compound	symmetry	system	method	remark	γ_surf [J/m2]
Pb3SSeTe	P3m1	(11-20) surface, 4.3 Å film	DFT-PBEsol	doubtful: it includes the strain energy of another functional's geometry	0.27
CuInSe2	R3m	(11-20) surface, 6.1 Å film	PET-OMat-S (machine-learned potential)	-	0.30
L12 Ni3Mn (111)	Pm-3m	t_film = 4.0 Å	DFT-PBE	doubtful: it includes the strain energy of another functional's geometry	1.95
NaLiGa2Te4 (100)	I-4	t_film = 13.5 Å	SevenNet-l3i5 (machine-learned potential)	-	0.28
CaSO4 (110)	F-43m	t_film = 6.0 Å	SevenNet-l3i5 (machine-learned potential)	-	0.20
BaHfN2 (11-20)	R3m	t_film = 9.1 Å	DFT-PBEsol	-	0.79
CoAl5 (001)	P2/m	t_film = 13.0 Å	DFT-PBEsol	-	1.11
rutile HfO2	P42/mnm	(110) surface, 10.4 Å film	DFT-PBE	-	1.11
CuAl4 (001)	C2/m	t_film = 5.9 Å	DFT-PBE	-	1.00
fluorite-type NiSi2 (111)	-	t_film = 6.3 Å	SevenNet-0 (machine-learned potential)	-	0.82
CaBi2 (001)	Cmcm	t_film = 9.0 Å	DFT-PBEsol	-	0.58
Cs2Rb (010)	Fmmm	t_film = 11.3 Å	DFT-PBEsol	-	0.08
Mg2HgZnO4 (010)	Amm2	t_film = 12.0 Å	DFT-PBE	-	0.68
ZrGe (001)	Fm-3m	t_film = 16.2 Å	DFT (LDA)	doubtful: it includes the strain energy of another functional's geometry	1.17
InGaAsSb	R3m	(11-20) surface, 6.4 Å film	PET-OMAD-S (machine-learned potential)	-	0.41
BaS	P63/mmc	(11-20) surface, 10.9 Å film	DFT-PBEsol	-	0.65